Crystal; Functional; Remark; Bond dissociation enthalpy at 298 K [kJ mol⁻¹]
gas-phase reaction Zn(NMe2)(OiPr) → Zn(OiPr) + NMe2; ωB97M(2)//PBE0-D3(BJ); not checked against measurements; 289.4